First-principles data

LiVSe2 (R3m) by PET-OMAD-S (machine-learned potential) (remark: without LO-TO splitting) → highest optical phonon frequency at Γ 365 cm⁻¹